Calculations on RuGe2 (space group C2/m) (pressure: 10 GPa) with DFT (PBEsol) (remark: without LO-TO splitting) yield a top zone-centre optical mode of 364 1/cm.